Computed values

the reaction cyclo[C(CHO)CHCHCHCH]* → cyclo[C(CO)CHCHCHCH]* + H* on Rh(100) by harmonic transition-state theory on r²SCAN+rVV10//rev-vdW-DF2 (remark: the same calculation in rev-vdW-DF2 missed its lab check on barriers) → log10 of the forward rate constant in s⁻¹ at 200 °C 6.7, log10 of the forward rate constant in s⁻¹ at 300 °C 7.8, log10 of the forward rate constant in s⁻¹ at 400 °C 8.6, log₁₀(k_−1/s⁻¹), reverse step, per site with θ = 1 for each reacting adsorbate, T = 300 °C 6.8
dissociation of adsorbed H₂O₂ into adsorbed OOH and H on Cl-precovered Ir(111) (7.8 Cl atoms per nm²), 1.03 nm² cell by harmonic transition-state theory on r²SCAN+rVV10//rev-vdW-DF2 (remark: the same calculation in rev-vdW-DF2 missed its lab check on clean surfaces' barriers; the layer rearranges into a higher form than its reference, and a lower one may exist; the search may have missed a lower arrangement of the layer; may be too fast, as any rise to the separated fragments isn't counted; a reactant or product has no intact minimum) → log10 of the forward rate constant in s⁻¹ at 200 °C 2.8, log10 of the forward rate constant in s⁻¹ at 300 °C 4.6, log10 of the forward rate constant in s⁻¹ at 400 °C 5.9, log10 of the reactive sticking probability at 300 °C, assuming no blocking by the layer -5.9
decomposition of AlH₃(N(CH₃)₃)* into AlH₂(N(CH₃)₃)* and H* on Ru(0001) with a preadsorbed Cl layer of 5.9 nm⁻², 1.02 nm² cell by harmonic transition-state theory on optB88-vdW//rev-vdW-DF2 (remark: the same calculation in rev-vdW-DF2 missed its lab check on clean surfaces' barriers; no saddle, as the path falls straight to the products; may be too fast, as any rise to the separated fragments isn't counted) → log10 of the forward rate constant in s⁻¹ at 200 °C 12.3, log10 of the forward rate constant in s⁻¹ at 300 °C 12.3, log10 of the forward rate constant in s⁻¹ at 400 °C 12.2, log10 of the reactive sticking probability at 300 °C, assuming no blocking by the layer 0.0
transfer of one hydrogen atom from CH₃CH₂I* to the surface, leaving CH₃CHI*, on Mo(110) initially covered with 2.3 EtCp groups/nm², 1.75 nm² cell by harmonic transition-state theory on RPBE//rev-vdW-DF2 (remark: may be too fast, as any rise to the separated fragments isn't counted; a reactant or product has no intact minimum; further bonds break past the saddle; the reactant is unbound in this method, so this means little) → log10 of the forward rate constant in s⁻¹ at 200 °C -3.3, log10 of the forward rate constant in s⁻¹ at 300 °C -0.6, log10 of the forward rate constant in s⁻¹ at 400 °C 1.3
the reaction iPr-amd* → CH3CH(CH2)NC(CH3)NCH(CH3)CH3* + H* on Ni/Si-terminated NiSi(010) (axes b < a < c), iPr-amd: N,N'-diisopropylacetamidinate by harmonic transition-state theory on r²SCAN+rVV10//rev-vdW-DF2 (remark: the same calculation in rev-vdW-DF2 missed its lab check on barriers) → log10 of the forward rate constant in s⁻¹ at 200 °C 3.0, log10 of the forward rate constant in s⁻¹ at 300 °C 4.6, log10 of the forward rate constant in s⁻¹ at 400 °C 5.8, log₁₀(k_−1/s⁻¹), reverse step, per site with θ = 1 for each reacting adsorbate, T = 300 °C -1.4